1. gas-phase dissociative ionization e⁻ + FeCp(CO)2 → FeCp(CO)⁺ + CO + 2 e⁻: B2GP-PLYP-D3(BJ)//ωB97X-D3(BJ) (remark: not checked against measurements; spin-contaminated; a ground state's spin is unsure) 0 K thermochemical limit for the reaction 9.11 eV
2. gas-phase dissociative electron attachment e⁻ + SnMe3Ph → SnMe2Ph + CH3⁻: PBE0-D3(BJ)//ωB97X-D3(BJ) (remark: not checked against measurements) 0 K thermochemical limit for the reaction 2.93 eV
3. gas-phase ion-pair formation e⁻ + SiCl4(PMe3) → SiCl4⁻ + PMe3⁺ + e⁻: PBE0-D3(BJ)//ωB97X-D3(BJ) (remark: not checked against measurements) 0 K thermochemical limit for the reaction 7.12 eV
4. gas-phase ion-pair formation e⁻ + SiCl3(OtBu) → SiCl3⁻ + OtBu⁺ (rearranged) + e⁻: B2GP-PLYP-D3(BJ)//ωB97X-D3(BJ) (remark: not checked against measurements) 0 K thermochemical limit for the reaction 8.10 eV
5. gas-phase dissociative ionization e⁻ + ZnMe(SiMe3) → ZnMe⁺ + SiMe3 + 2 e⁻: B2GP-PLYP-D3(BJ)//ωB97X-D3(BJ) (remark: not checked against measurements) 0 K thermochemical limit for the reaction 10.10 eV
6. gas-phase dissociative ionization e⁻ + Hf(OEt) → Hf + OEt⁺ (rearranged) + 2 e⁻: ωB97M-V//ωB97X-D3(BJ) (remark: not checked against measurements; an atom's spin-orbit lowering may be too small) 0 K thermochemical limit for the reaction 11.41 eV
7. gas-phase dissociative ionization e⁻ + BMe(NEt2) → B(NEt2)⁺ + CH3 + 2 e⁻: PBE0-D3(BJ)//ωB97X-D3(BJ) (remark: not checked against measurements) 0 K thermochemical limit for the reaction 10.77 eV
8. gas-phase dissociative electron attachment e⁻ + MgMe(NH2) → Mg(NH2)⁻ + CH3: ωB97M-V//ωB97X-D3(BJ) (remark: not checked against measurements) 0 K thermochemical limit for the reaction 1.78 eV
9. the gas-phase dissociative electron attachment e⁻ + W(tBu)Cl5 → WCl5 + tBu⁻: PBE0-D3(BJ)//ωB97X-D3(BJ) (remark: not checked against measurements) 0 K thermochemical limit for the reaction 0.75 eV
10. the gas-phase dissociative ionization e⁻ + GeCl3 → GeCl2 + Cl⁺ + 2 e⁻: PBE0-D3(BJ)//ωB97X-D3(BJ) (remark: not checked against measurements) 0 K thermochemical limit for the reaction 15.00 eV
11. gas-phase dissociative ionization e⁻ + Si(OEt)4 → Si(OEt)3⁺ + OEt + 2 e⁻: ωB97M-V//ωB97X-D3(BJ) (remark: not checked against measurements; a structure keeps a stray imaginary mode) 0 K thermochemical limit for the reaction 11.04 eV
12. the gas-phase dissociative electron attachment e⁻ + isoprene → CH3CCH2 + C2H3⁻, parent molecule: 2-methyl-1,3-butadiene: CCSD(T)//ωB97X-D3(BJ) (remark: not checked against measurements) 0 K thermochemical limit for the reaction 4.14 eV
13. gas-phase dissociative electron attachment e⁻ + CH2tBu → Me2C=CH2 + CH3⁻, parent molecule: neopentyl radical: PBE0-D3(BJ)//ωB97X-D3(BJ) (remark: not checked against measurements) 0 K thermochemical limit for the reaction 1.00 eV
14. gas-phase ion-pair formation e⁻ + CH2NMe2 → CH3N(CH)CH3⁺ + H⁻ + e⁻, parent molecule: dimethylaminomethyl radical: r2SCAN-D4//ωB97X-D3(BJ) (remark: not checked against measurements) 0 K thermochemical limit for the reaction 9.74 eV
15. gas-phase ion-pair formation e⁻ + BMe2(OCH2CF3) → BMe(OCH2CF3)⁺ + CH3⁻ + e⁻: ωB97M-V//ωB97X-D3(BJ) (remark: not checked against measurements) 0 K thermochemical limit for the reaction 10.43 eV
16. gas-phase ion-pair formation e⁻ + ZrMe4 → ZrMe3⁺ + CH3⁻ + e⁻: ωB97M-V//ωB97X-D3(BJ) (remark: not checked against measurements) 0 K thermochemical limit for the reaction 9.46 eV
17. electron-induced dipolar dissociation of gaseous GaFCl into Cl⁻ and GaF⁺: CCSD(T)//ωB97X-D3(BJ) (remark: not checked against measurements) 0 K thermochemical limit for the reaction 8.89 eV
18. gas-phase dissociative electron attachment e⁻ + InMe(nBu) → In(nBu)⁻ + CH3: r2SCAN-D4//ωB97X-D3(BJ) (remark: not checked against measurements) 0 K thermochemical limit for the reaction 0.74 eV
19. gas-phase dissociative ionization e⁻ + AlMe2(NiPr2) → AlMe(NiPr2) + CH3⁺ + 2 e⁻: B2GP-PLYP-D3(BJ)//ωB97X-D3(BJ) (remark: not checked against measurements) 0 K thermochemical limit for the reaction 13.25 eV
20. gas-phase dissociative ionization e⁻ + Al(EtCp)Me2 → AlMe2 + EtCp⁺ + 2 e⁻: PBE0-D3(BJ)//ωB97X-D3(BJ) (remark: not checked against measurements; a ground state's spin is unsure) 0 K thermochemical limit for the reaction 11.08 eV
21. reaction SnH(OH)3(g) + e⁻ → Sn(OH)3⁻(g) + H(g): PBE0-D3(BJ)//ωB97X-D3(BJ) (remark: not checked against measurements) 0 K thermochemical limit for the reaction 0.03 eV
22. gas-phase dissociative electron attachment e⁻ + GeMeBr2 → GeBr2 + CH3⁻: B2GP-PLYP-D3(BJ)//ωB97X-D3(BJ) (remark: not checked against measurements) 0 K thermochemical limit for the reaction 1.34 eV
23. gas-phase dissociative ionization e⁻ + c-C4F7 → c-C4F6 + F⁺ + 2 e⁻, parent molecule: heptafluorocyclobutyl radical: r2SCAN-D4//ωB97X-D3(BJ) (remark: not checked against measurements) 0 K thermochemical limit for the reaction 20.02 eV
24. gas-phase dissociative electron attachment e⁻ + GaCl2(NMe2) → GaCl2 + NMe2⁻: r2SCAN-D4//ωB97X-D3(BJ) (remark: not checked against measurements) 0 K thermochemical limit for the reaction 2.50 eV